We ran r²SCAN on a learned potential's paths on Vac_B migration in B2 Ce1 Os2 (No. 70) (path: the easiest) and found that its diffusion energy barrier is 3.30 eV.

When vacancy-assisted diffusion of substitutional Cu on Zn sites in Se1 Zn1 (q=-2, unpaired electrons: 1) is calculated with HSE06, the Em (3D) is 1.36 eV and the peak energy of the highest guest-atom jump is 0.93 eV.

When vacancy-assisted diffusion of substitutional Ti on Ga sites in Ga1 N1 (q=-2) is calculated with HSE06, the migration barrier within the (0 0 1) plane is 2.36 eV and the peak energy of the highest guest-atom jump is 1.41 eV.

When migration of the Pd interstitial in Ga1 P1 (q=0) is calculated with r2SCAN, the Em (3D) is 0.40 eV.

We ran RPA+ on r²SCAN's orbitals on vacancy-assisted diffusion of substitutional La on Zr sites in monoclinic ZrO2 (q=-5) (remark: this method missed its lab check) and found that its [0 0 1] migration barrier is 2.84 eV.

When vacancy-assisted diffusion of substitutional Sc on Ga sites in β-Ga2O3 (q=-3) is calculated with r2SCAN (remark: r2SCAN's barrier changed by -0.47 eV from the smaller supercell to the larger, so it may not be converged in the cell's size), the [0 1 0] migration barrier is 1.84 eV, the peak energy of the highest guest-atom jump is 1.84 eV, the upper bound on the migration barrier in the (0 0 1) plane is 2.89 eV and the upper limit of the migration energy for three-dimensional diffusion is 3.17 eV.

When Au migration by the interstitial mechanism in CdTe (zinc-blende, charge +1) is calculated with RPA+ on HSE06's orbitals (remark: this method missed its lab check), the Em (3D) is 0.48 eV.

We ran r2SCAN on vacancy-assisted diffusion of substitutional Te on Si sites in 4H-SiC (q=-2) (remark: this method missed its lab check) and found that its migration energy within the (0 0 1) plane is 4.37 eV.

We ran HSE06 on vacancy-assisted diffusion of substitutional Cl on O sites in α-quartz GeO2 (q=+1) and found that its [0 0 1] migration barrier is 3.80 eV and its peak energy of the highest guest-atom jump is 3.80 eV.

We ran HSE06 on migration of the Fe interstitial in zircon-type HfSiO4 (q=0, unpaired electrons: 2) and found that its [0 0 1] migration barrier is 0.36 eV.

When Zn migration by the interstitial mechanism in BN (hexagonal, charge 0) is calculated with HSE06 (remark: this method missed its lab check), the migration energy within the (0 0 1) plane is 0.06 eV.

We ran HSE06 on migration of the Al interstitial in bixbyite Y2O3 (q=+1) and found that its Em (3D) is 0.90 eV.

When migration of the W interstitial in ordered crystalline InGaZnO4 (q=+4) is calculated with r2SCAN (remark: In r2SCAN a form with the displaced host atom further from the guest, or the host further rearranged, lies up to 0.8 eV below the lowest compact form), the [0 1 0] migration barrier is 0.97 eV, the upper bound on the migration barrier in the (0 0 1) plane is 1.56 eV and the upper limit of the migration energy for three-dimensional diffusion is 2.63 eV.

When migration of the Li interstitial in bulk 2H-WSe2 (q=+1) is calculated with HSE06 (remark: this method missed its lab check), the migration energy within the (0 0 1) plane is 0.47 eV.

We ran RPA+ on HSE06's orbitals on migration of the S interstitial in polar orthorhombic HfO2 (q=-2) (remark: this method missed its lab check) and found that its [0 0 1] migration barrier is 1.14 eV.

When migration of the Cu interstitial in zircon-type ZrSiO4 (q=+1) is calculated with RPA+ on HSE06's orbitals (remark: this method missed its lab check), the [0 0 1] migration barrier is 0.05 eV.

When O migration by the vacancy mechanism in BaY2O4 (Pnma) (charge: -2, path: the easiest) is calculated with HSE06 on a learned potential's paths, the diffusion energy barrier is 0.52 eV.

When Ni migration by the vacancy mechanism in Ni2SbTe2 (P63/mmc) (path: the easiest) is calculated with r²SCAN+rVV10 on a learned potential's paths, the diffusion energy barrier is 1.72 eV.

When Be migration by the interstitial mechanism in Ge (diamond-cubic, charge +2) is calculated with HSE06, the Em (3D) is 0.10 eV.

We ran r2SCAN on migration of the W interstitial in As1 Ga1 (q=+2, unpaired electrons: 2) (remark: The search reached its limit of time before it had tried every likely hop, so a lower path is likelier than usual; If the spin changes on the way, to 4 unpaired electrons, the barrier in r2SCAN could be as low as 1.17 eV; If the spin changes on the way, to 4 unpaired electrons, the barrier in HSE06 could be as low as 1.24 eV) and found that its Em (3D) is 1.38 eV.

We ran r²SCAN on a learned potential's paths on Vac_Si migration in Co1 Nd1 Si2 (No. 63) (path: the easiest) and found that its diffusion energy barrier is 1.97 eV.

When B migration by the interstitial mechanism in MoS2 (P63/mmc) (bulk 2H, charge -1) is calculated with HSE06, the migration barrier within the (0 0 1) plane is 1.20 eV.

When Cl migration by the vacancy mechanism in WS2 (bulk 2H, on S's site, paired with a vacancy of S, charge +1) is calculated with HSE06 (remark: At the highest saddle the closed shell isn't the lowest electronic state; this method missed its lab check), the diffusion barrier (at least along [1 0 0]) is 3.39 eV.

We ran r²SCAN on a learned potential's paths on Al migration by the interstitial mechanism in MnAl12 (Im-3) (path: the easiest) and found that its diffusion energy barrier is 0.77 eV.

When vacancy-assisted diffusion of substitutional Mg on Ti sites in C54 TiSi2 is calculated with r2SCAN (remark: 1 of the search's elastic bands or relaxations gave no result, which could hide a lower path), the Em (3D) is 4.07 eV and the peak energy of the highest guest-atom jump is 2.85 eV.

When Sc migration by the vacancy mechanism in In2O3 (Ia-3) (bixbyite, on In's site, paired with a vacancy of In, charge -3) is calculated with r2SCAN, the Em (3D) is 2.23 eV and the peak energy of the highest guest-atom jump is 2.14 eV.

When Vac_Sc migration in cubic Sc2O3 (ion charge: 3, path: the easiest) is calculated with HSE06 on a learned potential's paths, the diffusion energy barrier is 2.34 eV.

We ran HSE06 on F migration by the interstitial mechanism in TiO2 (I41/amd) (anatase, charge -1) and found that its Em (3D) is 0.20 eV.

We ran RPA+ on r²SCAN's orbitals on migration of the Pt interstitial in In1 P1 (q=0) and found that its Em (3D) is 0.85 eV.

We ran r2SCAN on Ti migration by the vacancy mechanism in AlAs (F-43m) (zinc-blende, on Al's site, paired with a vacancy of Al, charge -2) and found that its Em (3D) is 1.69 eV and its peak energy of the highest guest-atom jump is 0.77 eV.

We ran r2SCAN on migration of the Zr interstitial in θ-Al2O3 (q=+2) and found that its [0 0 1] migration barrier is 1.81 eV, its upper bound on the migration barrier in the (1 0 0) plane is 2.41 eV and its upper limit of the migration energy for three-dimensional diffusion is 2.91 eV.

When migration of the B interstitial in garnet Y3Al5O12 (q=+3) is calculated with CCSD(T) embedded in RPA+ (remark: this method missed its lab check), the Em (3D) is 1.32 eV.